| Formula | Space group | System | Theory | Remark | Result |
|---|---|---|---|---|---|
| Si vacancy on the Mo/Si-terminated (110) surface of C11b MoSi2 | - | bulk-terminated surface | PBEsol + transition-state theory with r²SCAN vibrations | the same calculation in r2SCAN missed its lab check on pure metals' adatoms; this ideal face wouldn't be stable in equilibrium; may not be converged with the cell's size | log10 of the surface mass-transport diffusivity δD in cm³/s at 100 °C (across [-110], stoichiometric crystal) -36.9; log10 of the surface mass-transport diffusivity δD in cm³/s at 300 °C (across [-110], stoichiometric crystal) -27.7; log10 of the surface mass-transport diffusivity δD in cm³/s at 400 °C (across [-110], stoichiometric crystal) -25.1 |
| hydroxylated monoclinic ZrO2(-111), with 4.5 bridging OH per nm² | - | surface O atom (bonded to 3 Zr, and to Hf of the adsorbate; 1.3 Å below the adsorbate-free surface's top heavy atom) beside the adsorbed product of the step O-H* + O-HfCl3* → (O)2HfCl2* + HCl (earlier: HfCl4 binds at O-H and loses Cl as HCl), coverage 0.75 per nm² | PBEsol ΔSCF on r²SCAN+rVV10 geometries | its lab check passed, but had no case like this; the product may have lower forms | core-level O 1s binding energy (from the vacuum level of the adsorbate-free surface, calibrated to one measured line) 534.41 eV; core-level O 1s binding-energy shift (relative to the substrate's own line) -0.42 eV |
| parallel-aligned van der Waals bilayer of MoSi2N4 with an AbBcBbA bottom layer and a BcCaCcB top layer | - | under a normal load of 2 GPa, stacking sequence read from the bottom, uppercase = anion | optB86b-vdW | not checked against measurements | interlayer spacing between the facing atomic planes 2.825 Å; electrostatic potential step (vacuum above minus below) 201.1 mV; interlayer shear mode of rigid layers 22.3 cm-1; interlayer breathing mode of rigid layers 43.0 cm-1; mean electrostatic potential at the upper layer's atoms minus the lower's 196.0 mV |
| 4H-SiC | P63mc | B on C's site next to a vacancy of Si, on the hexagonal site of Si and the quasi-cubic site of C, net spin 0 μB at charge +3 and 1 μB at charge +2 | r²SCAN + one-dimensional multiphonon theory with HSE06 coupling | it has rearranged away from the named sites; the spin is unsure; may be a broken-symmetry spin state; one charge is never the lowest (negative U); the repulsion is overstated; such values missed their lab check badly, and real capture can be far faster | direct multiphonon capture cross-section at 300 K (hole capture at charge +2) 4e-20 cm² |
| gas-phase dissociative electron attachment e⁻ + SnCl3(hfac) → SnCl3⁻ + hfac | - | hfac: hexafluoroacetylacetonato | r²SCAN-D4//ωB97X-D3(BJ) | not checked against measurements | thermochemical threshold energy at 0 K -1.04 eV |
| magnesium monoxide (MgO) | - | substitutional Pt impurity at the Mg site (Pt_Mg), charge -1, spin 1/2, about D4h symmetry, nucleus: O with 5 Mg at 1.99 to 2.13 Å and 1 Pt at 2.25 Å, 2.25 Å from the atom with the most spin, mean of 4 alike | DD-PBE0 on HSE06 geometries | - | isotropic ¹⁷O hyperfine coupling a -63.7 MHz; axial ¹⁷O hyperfine coupling b (A∥ = a + 2b) -11.4 MHz; quadrupole coupling eQVzz/h of ¹⁷O -2.33 MHz; net spin on the atom (in its Voronoi cell) 0.068 electrons |
| Cu(C2H5)* → Cu(C2H4)* + H* on Al/Cu-terminated θ-CuAl2(101) | - | - | harmonic transition-state theory on r²SCAN+rVV10//rev-vdW-DF2 | the same calculation in rev-vdW-DF2 missed its lab check on barriers | log10 of the forward rate constant in s⁻¹ (200 °C) 1.7; log10 of the forward rate constant in s⁻¹ (300 °C) 3.7; log10 of the forward rate constant in s⁻¹ (400 °C) 5.1; log10 of the backward rate constant in s⁻¹ (300 °C, per site at unit coverages) 5.3 |
| Al(111) (clean surface) | - | O atom (bonded to 3 Al of the surface) of reacted N2O (split into N2 (with no bond to the surface) and O (on Al)), at a coverage of 0.91/nm² | PBEsol ΔSCF on r²SCAN+rVV10 geometries | its lab check passed, but had no case like this; other products may be lower | core-level O 1s binding energy (from the Fermi level, calibrated to one measured line) 531.05 eV |